{"compound": "InTcZr2", "space_group": "Fm-3m, No. 225", "method": "r2SCAN meta-GGA", "mean atomic volume [Å3/atom]": 19.8}
{"compound": "MoTaTe4", "space_group": "Pmn2_1, No. 31", "method": "DFT (PBEsol)", "electrical resistivity due to phonon scattering at 300 K along the least resistive direction, with spin-orbit interaction [μΩ cm]": 35.93, "electrical resistivity anisotropy ratio (max/min) including spin-orbit coupling": 7.54, "electrical resistivity due to phonon scattering at 77 K in the Ziman approximation, with spin-orbit interaction [μΩ cm]": 13.23, "temperature coefficient of the phonon-limited resistivity at 300 K with spin-orbit coupling [% per K]": 0.352, "Drude momentum relaxation time at T = 300 K including spin–orbit interaction [fs]": 14.1, "plasma frequency (PBEsol+SOC) [eV]": 2.21}